DFT results

The etch step (*Si)3Si• + HBr(g) → (*Si)3SiBr + H(g) (the dangling bond taking Br from HBr) on Si(111) with every top Si atom bearing a single F (surface area of 1.15 nm² per cell) was studied in rev-vdW-DF2//r2SCAN+rVV10 (remark: not checked against measurements), where its energy of adsorption before the reaction step (negative if bound) equals -0.29 eV, its ΔE_rxn (separated reactants → separated products) equals 0.41 eV, its reaction energy from the separated reactants to the adsorbed products, before desorption equals 0.38 eV and its desorption energy (E_des) of the gas-phase product equals 0.04 eV.